Computed values

formula & space group & case & method & remark & result \\
\hline
reaction CH3OH* → CH3* + OH* on Rh(111) precovered with 1.9 acac per nm² & - & 1.57 nm² cell, acac: acetylacetonate & optB88-vdW//rev-vdW-DF2 & the same calculation in rev-vdW-DF2 missed its lab check on clean surfaces' barriers; the clean surface's cell may differ in width & energy of the transition state less that on the clean surface, both relative to the gas -0.33 eV \\
H-covered Si(111) & - & reaction SiHCl(g) + H* → SiH2Cl* (insertion in a surface bond) at a surface Si atom, 1.15 nm² cell & transition-state theory on rev-vdW-DF2//r2SCAN+rVV10 & not checked against measurements & log10 of the rate of crossing the barrier in s⁻¹ (from the gas at 1 Torr, per free site, 800 °C) 4.4; log10 of the rate of crossing the barrier in s⁻¹ (from the gas at 1 Torr, per free site, 1000 °C) 4.0 \\
amorphous WO$_{3}$ with an OH density of 4.1 nm⁻², as a model of native W oxide & - & reaction SiMe3(NMe2) → SiC5H15N(H)* (in which the surface's O-H bond parts, with what it took from the surface in brackets; SiMe3(NMe2) = (dimethylamino)trimethylsilane), 1.46 nm² cell, gas at 10 Pa & transition-state theory on HSE06-D3(BJ)//r2SCAN+rVV10 & r2SCAN+rVV10 missed its lab check on sticking probabilities; no saddle was found; one patch of a glass that a learned potential made; the product can fall back, so it assumes a further step that takes 1 s & log10 of the net rate per site in s⁻¹, ignoring competing reactions (150 °C) 4.4; log10 of the net rate per site in s⁻¹, ignoring competing reactions (250 °C) 2.6; log10 of the net rate per site in s⁻¹, ignoring competing reactions (350 °C) -0.1; log10 of the net rate per site in s⁻¹, ignoring competing reactions (450 °C) -2.1 \\
WAlB MAB phase & - & (110) top surface, current in that plane and perpendicular to [001], single crystal with fully diffuse surfaces & r2SCAN + a Boltzmann size-effect model & not checked against measurements; its bulk resistivity comes from a calculation that missed its lab check & thin-film resistivity at 295 K (5 nm thick) 129 μΩ cm; thin-film resistivity at 295 K (10 nm thick) 93.4 μΩ cm; thin-film resistivity at 295 K (20 nm thick) 73.8 μΩ cm \\
SiO$_{2}$ on Si$_{0.75}$Ge$_{0.25}$(110) pseudomorphic to Si & - & Si dangling bond (backed by two O and one Si) (charge 0; spin moment 1 μB; 1.4 Å into the amorphous SiO2 from the interface; nearest its centre are Si at 0.0 Å, O at 1.6 Å and O at 1.6 Å) in a stack & PBEsol on HSE06 geometries & atoms' shifts narrowly missed their lab check; one small model of the interface & initial-state Si 2p binding-energy shift caused by the defect (one atom 0.0 Å from the defect's centre) 0.26 eV; initial-state O 1s binding-energy shift caused by the defect (mean over 2 atoms 1.6 Å from the defect's centre) 0.17 eV; initial-state Si 2p binding-energy shift caused by the defect (one atom 2.3 Å from the defect's centre) 0.12 eV; initial-state Si 2p binding-energy shift caused by the defect (mean over 2 atoms 3.1 Å from the defect's centre) 0.07 eV; initial-state Si 2p binding-energy shift caused by the defect (mean over 2 atoms 3.6 Å from the defect's centre) 0.01 eV; initial-state O 1s binding-energy shift caused by the defect (mean over 3 atoms 3.6 Å from the defect's centre) 0.03 eV \\
amorphous In-Ga-Zn oxide (In:Ga:Zn = 3:1:2) & - & O atom (bonded to 3 In; 3.24 Å from the defect) at an O vacancy holding one H (charge +1; as H on metal; the missing O was bonded to 2 In and 2 Zn; nearest metals Zn at 1.9 Å, In at 2.1 Å, In at 2.9 Å, Zn at 3.1 Å and Ga at 3.1 Å) & r2SCAN & not checked against measurements; a learned potential made the glass; without the cell's charged background, about 0.2 eV higher per unit of positive charge; with the core hole its sign may differ & initial-state O 1s binding-energy shift (relative to its element's mean in the defect-free film) -0.66 eV; initial-state O 1s binding-energy shift (relative to the same atom without the defect) -0.23 eV \\
the reaction H2* → 2 H* on Ni/Si-terminated NiSi(111) precovered with 2.6 Si per nm² & - & 1.16 nm² cell & rev-vdW-DF2 & - & H-H distance in the transition state (breaking bond) 1.00 Å; magnitude of the transition state's imaginary frequency (rigid slab) 853 cm-1; net Bader charge on the adsorbate in the transition state -0.37 e; zero-point correction to the forward barrier -0.02 eV \\
Si-Si scission by HF$_{2}$⁻(aq) (Si model cluster: SiHF$_{2}$-SiH$_{3}$) & - & 3 further explicit waters, etchant at 1 mol/L, associative path & ωB97M-V/SMD//B3LYP-D4 & this method missed its lab check & Gibbs energy barrier at 25 °C (largest rise from the reactants or any minimum reached first) 62.2 kJ/mol; log10 of the Eyring rate per bond in s⁻¹ (25 °C, 1 mol/L of etchant) 1.9; log10 of the second-order Eyring rate constant per bond in L mol⁻¹ s⁻¹ (25 °C, dilute limit) 3.3 \\
gaseous SnOCl2⁻ & - & doublet, anion of: dichlorooxotin & ωB97X-D3(BJ) & - & Hirshfeld charge on the Sn atom 0.25 e; Hirshfeld charge on the O atom -0.52 e; Hirshfeld charge on each Cl atom -0.37 e; Hirshfeld spin population on the Sn atom 0.35; Hirshfeld spin population on the O atom 0.50; Hirshfeld spin population on each Cl atom 0.08 \\
amorphous In-Ga-Zn oxide (In:Ga:Zn = 1:3:2) & - & In atom (bonded to 5 O; 2.67 Å from the defect) at interstitial H (charge +1; as a hydroxyl; nearest metals Ga at 2.4 Å, In at 2.7 Å, In at 2.7 Å, Ga at 3.0 Å and Zn at 3.3 Å) & r2SCAN & such values missed their lab check, which had only other elements; a learned potential made the glass; the sign means little, as η is near 1 & quadrupole coupling C_Q of ¹¹⁵In -171 MHz; field-gradient asymmetry η 0.91 \\
ZrO2 & P42/nmc & Sr on Zr's site & DD-RSH-CAM & - & distance from the Sr atom to its nearest neighbour, O (charge 0) 2.35 Å; displacement of the Sr atom from the lattice site (charge 0) 0.07 Å; distance from the Sr atom to its nearest neighbour, O (charge -2) 2.37 Å; displacement of the Sr atom from the lattice site (charge -2) 0.00 Å \\
Co & Fm$\bar{3}$m & migration of the B interstitial, ferromagnetic & r2SCAN on rescaled RPBE geometries & the same calculation in RPBE missed its lab check on diffusivities; this functional tends to overestimate metals' moments & migration barrier for diffusion in three dimensions (without zero-point energy) 1.30 eV; migration barrier for diffusion in three dimensions (with zero-point energy from RPBE) 1.27 eV \\